formula & system & functional & remark & log10 of the ratio of the uptake rate on Ru(0001) to that on Al2O3 at 150 °C & log10 of the ratio of the uptake rate on Ru(0001) to that on Al2O3 at 250 °C & log10 of the ratio of the uptake rate on Ru(0001) to that on Al2O3 at 350 °C \\
\hline
bare ruthenium(0001) versus amorphous Al2O3, OH coverage 7.2 nm⁻² & initial uptake of trimethylaluminium with no inhibitor, precursor at 10 Pa & transition-state theory on optB88-vdW//r²SCAN+rVV10 (no better than guessing on published processes) & r2SCAN+rVV10 missed its lab check on sticking probabilities; first steps on ideal surfaces, not a film's selectivity; one patch of a glass that a learned potential made; the slab has a lower form; this approach missed its lab check on selectivity; uptake on Ru(0001) may be too high & 0.0 & 0.0 & 0.0 \\